Calculated properties

| crystal | space group | case | theory | remark | substitutional energy [eV] |
|---|---|---|---|---|---|
| La5AuSn2 | Pbam | As-for-Sn substitution (As_Sn), 1 out of 8 | BEEF-vdW | doubtful: it includes the strain energy of another functional's geometry | -0.87 |
| Ba2TiRuO6 | I4/mmm | La-for-Ba substitution (La_Ba), 1 out of 6 | r2SCAN | - | -1.86 |
| Ga6P5As | P31m | Ge-for-P substitution (Ge_P) (site 1 of 2), 1 out of 15 | r2SCAN+D3(BJ) | doubtful | 1.78 |
| Nb4Al2CN | P-3m1 | Ti-for-Nb substitution (Ti_Nb) (next to 3 C), 1 out of 16 | PBEsol | - | -0.52 |